| Compound | Symmetry | System | Functional | Result |
|---|---|---|---|---|
| HfSn2S6 | - | sheet | SCAN | E_vac − E_VBM 6.99 eV |
| C1 Ga1 Mn1 Ti1 | No. 187 | - | DFT-PBEsol | density of states within about 0.2 eV of the Fermi energy 0.585 states/eV per atom; spin polarisation near the Fermi level -28.88 %; max. atomic spin moment ms 1.101 μ_B; E_MCA (positive: easy axis, negative: easy plane) -0.034 meV atom⁻¹; MAE density (easy axis if positive) -0.463 MJ/m³; orbital moment of the most magnetic element 0.000 μ_B |
| S3 Sc2 | No. 70 | biaxial ε∥ = +1.2%, (001) plane | DFT-PBEsol | V/N 20.9 A^3/atom |
| C12H8Br2CuN4 | No. 2 | - | HSE06+D3(BJ) | calculated band-gap energy 2.97 eV |